rev-vdW-DF2 run on RuCl(CO)2 surface species on a RuAl(100) slab with aluminum termination finished: net adsorbate charge (Bader partitioning of the electron density) = -2.39 e, work-function difference between the surface with and without the adsorbate, one adsorbate per 1.07 nm² = 1.66 eV, highest harmonic vibrational frequency of the adsorbate = 1891 cm^-1